Task: estimate the r²SCAN result for Er6NiAl5O18 (P-1).
Answer: K0 215 GPa

Task: estimate the r²SCAN result for BeZnSi2As4 (P222_1).
Answer: K0 80 GPa